TlTbTe2 (R-3m): calculated and measured properties

### Density
| source | value | notes |
|---|---|---|
| r2SCAN+rVV10 | 7.48 g/cm³ | calculated |
| experiment | 7.31 g/cm³ | α-NaFeO2 type, X-ray density |